First-principles data

Q: What does r²SCAN+rVV10 with HSE06 band edges give for a selenium-on-iodine substitution in rhombohedral SbI3 (R-3, #148) (chemical potentials set by the host's decomposition products) (remark: further charges may be stable)?
A: The energy of defect formation with the Fermi level at the gap centre is 0.24 eV.

Task: estimate the r²SCAN with HSE06 band edges result for a carbon-on-oxygen substitution in scheelite-type BaMoO4 (Δμ at the growth limit of lowest defect ΔH_f) (remark: further charges may be stable).
Answer: energy of defect formation with the Fermi level at the gap centre 3.72 eV